Computed values

monoclinic Zn3TeO6 (space group C2/c) was studied in HSE06, where its computed least direct gap equals 3.32 eV. orthorhombic AgYBaTe3 (space group Cmcm) was studied in HSE06, where its computed least direct gap equals 1.69 eV, its computed band gap with spin-orbit coupling equals 1.13 eV, its density equals 6.09 g/cm³ and its energy above competing phases equals -26 meV/atom. Within HSE06, orthorhombic SnAlCuS4 (space group Imma) is found to have a computed least direct gap of 1.52 eV and a computed band gap with spin-orbit coupling of 1.46 eV. Within HSE06, orthorhombic PtRb2As2 (space group Cmcm) is found to have a computed least direct gap of 1.20 eV. Within HSE06, monoclinic CaSnAs2O8 (space group C2/m) is found to have a computed least direct gap of 4.40 eV and a computed band gap with spin-orbit coupling of 4.30 eV. Within HSE06, Ba6ZrO8 (space group Fm-3m) is found to have a computed least direct gap of 4.00 eV, a computed band gap with spin-orbit coupling of 3.92 eV, a density of 5.58 g/cm³ and an energy above competing phases of 44 meV/atom. Within HSE06, monoclinic GaIn2Cu3Se6 (space group C2) is found to have a computed least direct gap of 0.95 eV. Within HSE06, tetragonal Ga2ZnS4 (space group P-42m) is found to have a computed least direct gap of 3.18 eV and a computed band gap with spin-orbit coupling of 3.15 eV.